Computed values

Crystal; Symmetry; System; Functional; Remark; Result
Cu2InSn; Pmmn, #59; (100) facet, 8.1 Å film; hybrid DFT (HSE06); doubtful; average DOS within approximately ±0.2 eV of the Fermi level 0.363 states/eV per atom
Co4Zn; I4/m, #87; -; r²SCAN-L; -; "average DOS within approximately ±0.2 eV of the Fermi level 0.975 states/eV per atom; spin polarization around the Fermi energy -67.86 %; largest local spin magnetic moment μ_spin 1.654 Bohr magnetons"
InAlAsSb; Pmmn, #59; (100) facet, 7.5 Å film; GAM; doubtful; average DOS within approximately ±0.2 eV of the Fermi level 0.478 states/eV per atom
MnPt3Sb8; R-3; (0001) surface, 11.1 Å film; GAM; not the ground state; "average DOS within approximately ±0.2 eV of the Fermi level 0.500 states/eV per atom; spin polarization around the Fermi energy -4.85 %; largest local spin magnetic moment μ_spin 3.436 Bohr magnetons"